DFT results

Compound & System & Method & Remark & E_vac − E_CBM(bulk) averaged over both faces [eV] \\
\hline
T-phase (P42/nmc) HfO2 (110) film with 2 layers of metal ions and vacuum on both sides & indexed on a 3.6 × 3.6 × 5.2 Å cell, with 2 H2O taken up on each face per 26 Å² cell & one-shot HSE06 on r2SCAN+rVV10 orbitals and geometries & not checked against measurements; sensitive to the arrangement of H; the k-mesh can miss a band edge & 0.16 \\
freestanding ZrO2 membrane with (101) faces and 8 cation layers, derived from the centrosymmetric Pbcn polymorph & indexed on a 5.0 × 5.6 × 5.2 Å cell, with 3 H2O taken up on each face per 41 Å² cell & r2SCAN+rVV10 & not checked against measurements; the Pbcn crystal isn't quite a minimum; sensitive to the arrangement of H; the k-mesh can miss a band edge & 1.59 \\